| formula | space group | system | method | energy relative to the unstrained cell [meV/atom] | mean in-plane stress, positive in tension [GPa] |
|---|---|---|---|---|---|
| Ti3CN2 | P-3m1, No. 164 | under biaxial strain of +1.5% in the (11-20) plane | GFN1-xTB (tight binding) | 6.010 | 6.222 |
| TaNbN2 | Pm, No. 6 | under biaxial strain of +1% in the (001) plane | PET-OMAD-S (machine-learned potential) | 4.358 | 6.485 |
| NaCuS | P4/nmm, No. 129 | under biaxial strain of +3% in the (001) plane | DFT (PBEsol) | 8.066 | 2.563 |
| SrPbRu2O6 | I-42m, No. 121 | ε_biax = +2% in the (110) plane, all other strains zero | MACE-MPA-0 (machine-learned potential) | 10.98 | 6.598 |